r2SCAN-L gives a neutral phosphorus antisite on the arsenic site (P_{As}) (site 2 of 3) in As₃In₆N₂P (P1, triclinic) (24-atom supercell, elemental reference states) (remark: doubtful: it includes the strain energy of another functional's geometry) a defect formation enthalpy ΔHf of -0.04 eV.
r2SCAN gives a neutral Y vacancy (6-fold site) in Y3Si2 (P4/mbm) (30-atom cell, Y-rich) a defect formation enthalpy ΔHf of 2.83 eV.
AM05 gives a neutral tin vacancy (V_{Sn}) in MnO₈SbSn₂ (Cmmm, orthorhombic) (24-atom supercell, elemental reference states) (remark: doubtful: it includes the strain energy of another functional's geometry) a defect formation enthalpy ΔHf of 6.64 eV.
r2SCAN+D3(BJ) gives a neutral In-on-P antisite (site 4 of 6) in In7GaP6As2 (Pm) (32-atom cell, from the pure elements) (remark: doubtful) a defect formation enthalpy ΔHf of 2.39 eV.